Simulation summary

| Formula | Space group | System | Theory | Remark | Specific surface energy [J m-2] |
|---|---|---|---|---|---|
| BaMnCoP$_2$ | I$\bar{4}$m2, #119 | (100)-oriented surface, 5.7 Å thick film | r2SCAN+rVV10 | doubtful: it includes the strain energy of another functional's geometry | 1.29 |
| AuSn$_3$Sb | P2$_1$/c, #14 | (010)-oriented surface, 6.7 Å thick film | HSE06 | doubtful: it includes the strain energy of another functional's geometry | 0.33 |